DFT results

CdLa4NiO4 in Cmmm, no. 65 by r2SCAN+rVV10 (remark: doubtful: the cell and its end members may not have kept one structure) -> mixing energy relative to La2CdO2 and La2NiO2 in the I4/mmm structure 17.27 meV/atom